Calculated properties

PET-MAD-S 1.6 (machine-learned potential) gives CsCl-type ruthenium aluminide ((111)-plane biaxial strain: +1%, cell clamped out of plane) an energy relative to the unstrained cell of 3.850 meV/atom and a mean in-plane stress, positive in tension of 4.533 GPa.

DFT-PBEsol predicts that Sr2TiCoO6 in P4/mmm (+1.5% uniaxial strain along [001]) (remark: doubtful) has an energy relative to the unstrained cell of 1.521 meV/atom.

PET-OMAD-S (machine-learned potential) predicts that cubic Nb3Rh in Pm-3n ((001) in-plane biaxial strain of -1.6%) has an energy relative to the unstrained cell of 9.742 meV/atom and a mean in-plane stress, positive in tension of -6.038 GPa.

PET-OMat-S (machine-learned potential) gives CsKMoF6 in F-43m (+1.6% uniaxial strain along [111]) an energy relative to the unstrained cell of -0.600 meV/atom and a uniaxial stress, positive in tension of -0.187 GPa.

PET-OMAD-S (machine-learned potential) predicts that orthorhombic MoPt2Si3 in Pmc2_1 ((001) in-plane biaxial strain of -1%) has an energy relative to the unstrained cell of 3.298 meV/atom and a mean in-plane stress, positive in tension of -3.743 GPa.

DFT-PBE gives orthorhombic Li2AgAuPd2O4 in Pmm2 ((100)-plane biaxial strain: +2%, cell clamped out of plane) an energy relative to the unstrained cell of 4.481 meV/atom and a mean in-plane stress, positive in tension of 2.980 GPa.

PET-OMat-S+D3(BJ) (machine-learned potential) predicts that hexagonal MoSSe in P6_3mc (+1.6% uniaxial deformation along [1-100]) has an energy relative to the unstrained cell of 2.509 meV/atom and a uniaxial stress, positive in tension of 2.722 GPa.

DFT-PBEsol gives tetragonal Fe6PtCo in P4/mmm ((110) in-plane biaxial strain of -3%) (remark: doubtful) an energy relative to the unstrained cell of 16.04 meV/atom.